Simulation summary

Q: What does HSE06-D3(BJ)//r2SCAN+rVV10 with a CCSD(T) cluster correction give for the etch step (*Si)SiH(OH)2 + HF(g) → *SiH + SiHF(OH)2(g) (HF breaking the last Si-Si back bond) on Si(111), with one H on each top Si atom (1.15 nm² cell) (remark: not checked against measurements)?
A: The ΔE_ads prior to reaction (< 0 when bound) is -0.39 eV, the energy of reaction for infinitely separated reactants and products is -1.36 eV, the adsorbed product complex energy with respect to the isolated reactants is -1.60 eV and the desorption energy E_des of the volatile product is 0.25 eV.